Calculated properties

r²SCAN on HSE06 geometries predicts that Al-site Mo in 2H-aluminum nitride (charge 0, spin 1/2, about Cs symmetry, nucleus: N with 3 Al at 1.87 Å and 1 Mo at 2.22 Å, 2.22 Å from the atom with the most spin) (remark: the ground state is unsure) has a quadrupole coupling eQVzz/h of ¹⁴N of 0.93 MHz and a net spin on the atom (in its Voronoi cell) of 0.014 electrons.